crystal, system, method, remark, result
"hydroxylated α-Al2O3(0001), with 15.3 bridging OH per nm²", "C atom (in a molecule with no bond to the surface; bonded to N and 2 C; C-N 1.37 Å, C-C 1.40 to 1.41 Å) of intact adsorbed benzotriazole, coverage 0.73 per nm²", r2SCAN ΔSCF on r2SCAN+rVV10 geometries, "its lab check passed, but had no case like this", "core-level C 1s binding energy (from the vacuum level of the adsorbate-free surface, calibrated to one measured line) 290.05 eV"
TiN(111) with a complete O monolayer at the would-be N positions and 1/3 ML of H bound to O, "C atom (in C11H24HfN3, which has no bond to the surface; bonded to 3 H and N; one of 6 alike) of reacted HfCp(NMe2)3 (turned into C11H24HfN3 (with H from the slab, with no bond to the surface)), surface coverage 0.62 nm⁻²", r2SCAN ΔSCF on r2SCAN+rVV10 geometries, "its lab check passed, but had no case like this; an idealized termination; other products may be lower; the hole is probably overscreened in this small cell; a charge-transfer final state, so the main line may lie higher", "core-level C 1s binding energy (from the Fermi level, calibrated to one measured line) 287.33 eV"
"hydroxylated monoclinic HfO2(-111), with 2.3 terminal OH and 2.3 bridging OH per nm²", "C atom (in C4H12N2Sn; bonded to 3 H and N; one of 4 alike) of the adsorbed product of the step O-H* + O-Sn(NMe2)3* → (O)2Sn(NMe2)2* + HNMe2 (earlier: Sn(NMe2)4 binds at O-H and loses NMe2 as HNMe2), coverage 0.76 per nm²", r2SCAN ΔSCF on r2SCAN+rVV10 geometries, "its lab check passed, but had no case like this; the product may have lower forms", "core-level C 1s binding energy (from the vacuum level of the adsorbate-free surface, calibrated to one measured line) 290.57 eV"
amorphous InGaZnO₄ surface at a coverage of 6.9 OH per nm², "C atom (in C7H11NZr; bonded to 3 H and N; one of 2 alike) of the adsorbed product of the step O-H* + O-Zr(C5H5)(NMe2)2* → (O)2Zr(C5H5)(NMe2)* + HNMe2 (earlier: ZrCp(NMe2)3 binds at O-H and loses NMe2 as HNMe2), surface coverage 0.86 nm⁻²", PBEsol ΔSCF on r2SCAN+rVV10 geometries, "its lab check passed, but had no case like this; one small patch, and a learned potential made the glass; the surface is metastable, as it has a lower form; the product may have lower forms", "core-level C 1s binding energy (from the vacuum level of the adsorbate-free surface, calibrated to one measured line) 290.68 eV"
hydroxylated (1̄11) surface of monoclinic ZrO₂ with 4.5 bridging OH groups per nm², "C atom (bonded to 3 H and O) of intact adsorbed Hf(MeCp)2Me(OMe), surface coverage 0.75 nm⁻²", PBEsol ΔSCF on r2SCAN+rVV10 geometries, "its lab check passed, but had no case like this", "core-level C 1s binding energy (from the vacuum level of the adsorbate-free surface, calibrated to one measured line) 290.65 eV"
bare w-ZnO(101̄0), "C atom (in C4H13N2Si; bonded to 3 H and N; one of 4 alike) of the adsorbed product of the step SiH(NMe2)3 → SiH(NMe2)2* + NMe2*, surface coverage 0.75 nm⁻²", PBEsol ΔSCF on r2SCAN+rVV10 geometries, "its lab check passed, but had no case like this; the product may have lower forms", "core-level C 1s binding energy (from the vacuum level of the adsorbate-free surface, calibrated to one measured line) 291.69 eV"
Cu₂O(111) (clean surface), "C atom (bonded to H and 2 O) of intact adsorbed HCOOH, surface coverage 0.81 nm⁻²", PBEsol ΔSCF on r2SCAN+rVV10 geometries, "its lab check passed, but had no case like this; another termination may be more stable; the surface is metastable, as it has a lower form; partly dissociated, with a bond stretched by over 18%; includes a rearrangement of the slab; less sure, as electrons probably drifted into a level that the hole pulls down", "core-level C 1s binding energy (from the vacuum level of the adsorbate-free surface, calibrated to one measured line) 292.93 eV"
β-Si3N4(0001) with 6.0 OH and 6.0 NH per nm², "C atom (in C11H24N3Zr; bonded to H, 2 C and Zr; one of 5 alike) of reacted ZrCp(NMe2)3 (turned into C11H24N3Zr (with H from the slab, on O)), coverage 0.67 per nm²", PBEsol ΔSCF on r2SCAN+rVV10 geometries, "its lab check passed, but had no case like this; the surface is metastable, as it has a lower form; other products may be lower", "core-level C 1s binding energy (from the vacuum level of the adsorbate-free surface, calibrated to one measured line) 289.85 eV"
Ru(0001) surface with a 1/4 ML p(2×2) oxygen adlayer in hcp hollow sites, "C atom (bonded to 3 H and C; 2.6 Å above the adsorbate-free surface's top heavy atom; one of 2 alike) of intact adsorbed SiH2(NEt2)2, surface coverage 0.57 nm⁻²", PBEsol ΔSCF on r2SCAN+rVV10 geometries, "its lab check passed, but had no case like this; partly dissociated, with a bond stretched by over 18%; at best metastable, as a reacted form is lower; a bond of the surface opens", "core-level C 1s binding energy (from the Fermi level, calibrated to one measured line) 284.40 eV"
pristine W(110), "C atom (bonded to 3 H and C) of intact adsorbed BuNH2, surface coverage 0.88 nm⁻²", r2SCAN ΔSCF on r2SCAN+rVV10 geometries, "its lab check passed, but had no case like this; the hole is probably overscreened in this small cell", "core-level C 1s binding energy (from the Fermi level, calibrated to one measured line) 284.86 eV"
bare InAs(110), "C atom (in C2H5Zn; bonded to 3 H and C) of the adsorbed product of the step ZnEt2 → ZnEt* + Et*, coverage 0.64 per nm²", PBEsol ΔSCF on r2SCAN+rVV10 geometries, "its lab check passed, but had no case like this; the product may have lower forms", "core-level C 1s binding energy (from the vacuum level of the adsorbate-free surface, calibrated to one measured line) 289.57 eV"
pristine Cu(111), "C atom (bonded to 3 H and C) of intact adsorbed (1,3-cyclohexadiene)(methylcyclopentadienyl)iridium, surface coverage 0.67 nm⁻²", RPBE ΔSCF on r2SCAN+rVV10 geometries, "its lab check passed, but had no case like this; partly dissociated, with a bond stretched by over 18%", "core-level C 1s binding energy (from the Fermi level, calibrated to one measured line) 284.77 eV"
unterminated 4H-SiC(112̄0) surface, "surface C atom (bonded to 3 Si, and to C of the adsorbate; level with the adsorbate-free surface's top heavy atom) beside reacted acetylacetone (enol) (split into C5H7O2 (on C and Si) and H (on C)), surface coverage 0.93 nm⁻²", r2SCAN ΔSCF on r2SCAN+rVV10 geometries, other products may be lower, "core-level C 1s binding energy (from the vacuum level of the adsorbate-free surface, calibrated to one measured line) 288.45 eV; core-level C 1s binding-energy shift (relative to the substrate's own line) 0.64 eV; initial-state part of the C 1s shift (relative to the substrate's own line) 0.39 eV; final-state (screening) part of the C 1s shift (relative to the substrate's own line) 0.25 eV"
"bare θ-TaN(0001), ending in Ta", "C atom (in C2H5O; bonded to 3 H and C) of reacted EtOH (split into C2H5O (on Ta) and H (on Ta)), surface coverage 1.12 nm⁻²", RPBE ΔSCF on r2SCAN+rVV10 geometries, "its lab check passed, but had no case like this; the surface is metastable, as it has a lower form; other products may be lower", "core-level C 1s binding energy (from the Fermi level, calibrated to one measured line) 284.99 eV"
"bare α-quartz SiO2(0001), closed by siloxane bridges", "C atom (in C3H8N; bonded to 3 H and N) of the adsorbed product of the step Hf(NEtMe)4 → Hf(NEtMe)3* + NEtMe*, coverage 0.70 per nm²", HSE06 ΔSCF on r2SCAN+rVV10 geometries, "its lab check passed, but had no case like this; the product may have lower forms", "core-level C 1s binding energy (from the vacuum level of the adsorbate-free surface, calibrated to one measured line) 291.68 eV"
bare C54-phase TiSi₂(001), "C atom (bonded to 3 H and N; C-N 1.47 Å; one of 3 alike) of intact adsorbed W(NtBu)2(NMe2)2, surface coverage 0.64 nm⁻²", RPBE ΔSCF on r2SCAN+rVV10 geometries, "its lab check passed, but had no case like this; the thin slab distorts; the surface is metastable, as it has a lower form; partly dissociated, with a bond stretched by over 18%; a bond of the surface opens", "core-level C 1s binding energy (from the Fermi level, calibrated to one measured line) 285.15 eV"
"chlorinated rutile TiO2(110), with 2.6 terminal Cl and 2.6 bridging Cl per nm²", "C atom (bonded to 2 H, C and S) of intact adsorbed EtSH, surface coverage 0.87 nm⁻²", PBEsol ΔSCF on r2SCAN+rVV10 geometries, "its lab check passed, but had no case like this", "core-level C 1s binding energy (from the vacuum level of the adsorbate-free surface, calibrated to one measured line) 291.11 eV"
pristine Ti(0001), "C atom (in CHO2; bonded to H and 2 O, and to 2 Ti of the surface) of reacted HCOOH (split into CHO2 (on Ti) and H (on Ti)), surface coverage 0.84 nm⁻²", r2SCAN ΔSCF on r2SCAN+rVV10 geometries, "its lab check passed, but had no case like this; other products may be lower", "core-level C 1s binding energy (from the Fermi level, calibrated to one measured line) 286.90 eV"
"Mo(110), with half a layer of O in threefold hollows (2×1)", "C atom (in C8H21N2Si; bonded to 3 H and C; one of 6 alike) of reacted SiH2(NHtBu)2 (split into C8H21N2Si (on O) and H (on Mo)), coverage 0.55 per nm²", PBEsol ΔSCF on r2SCAN+rVV10 geometries, "its lab check passed, but had no case like this; other products may be lower", "core-level C 1s binding energy (from the Fermi level, calibrated to one measured line) 284.60 eV"
H-terminated Si(100)-(2×1) (one H per dimer atom), "C atom (in C5HCuF6O2; bonded to H and 2 C) of the adsorbed product of the step Si-H* + Cu(hfac)2 → Si-Cu(hfac)* + Hhfac, surface coverage 0.85 nm⁻²", PBEsol ΔSCF on r2SCAN+rVV10 geometries, "its lab check passed, but had no case like this; the product may have lower forms", "core-level C 1s binding energy (from the vacuum level of the adsorbate-free surface, calibrated to one measured line) 289.22 eV"
bare hexagonal La2O3(0001), "C atom (in CHO2; bonded to H and 2 O) of reacted HCOOH (split into CHO2 (on La) and H (on O)), coverage 0.83 per nm²", HSE06 ΔSCF on r2SCAN+rVV10 geometries, "its lab check passed, but had no case like this; other products may be lower; a little less sure, as it converged slowly", "core-level C 1s binding energy (from the vacuum level of the adsorbate-free surface, calibrated to one measured line) 293.31 eV"
pristine Pt(111), "C atom (in C4H10AlO; bonded to H, O and 2 C) of the adsorbed product of the step AlMe2(OiPr) → AlMe(OiPr)* + Me*, surface coverage 0.94 nm⁻²", r2SCAN ΔSCF on r2SCAN+rVV10 geometries, "its lab check passed, but had no case like this; the program warned about the relaxation's electronic state; the product may have lower forms", "core-level C 1s binding energy (from the Fermi level, calibrated to one measured line) 285.43 eV"
"bare Ge(100), with buckled dimers (p(2×2))", "C atom (bonded to H, 2 C and Co; one of 5 alike) of intact adsorbed CoCp(CO)2, coverage 0.78 per nm²", PBEsol ΔSCF on r2SCAN+rVV10 geometries, "its lab check passed, but had no case like this; less sure, as electrons probably drifted into a level that the hole pulls down", "core-level C 1s binding energy (from the vacuum level of the adsorbate-free surface, calibrated to one measured line) 290.42 eV"
"Si0.5Ge0.5(100)-(2×1), with one Cl on each dimer atom", "C atom (in C2H5; bonded to 2 H and C, and to Si of the surface) of reacted AlEt3 (split into C4H10AlCl (with Cl from the slab, with no bond to the surface) and C2H5 (on Si)), coverage 0.82 per nm²", r2SCAN ΔSCF on r2SCAN+rVV10 geometries, "its lab check passed, but had no case like this; one random arrangement of the alloy; other products may be lower", "core-level C 1s binding energy (from the vacuum level of the adsorbate-free surface, calibrated to one measured line) 289.29 eV"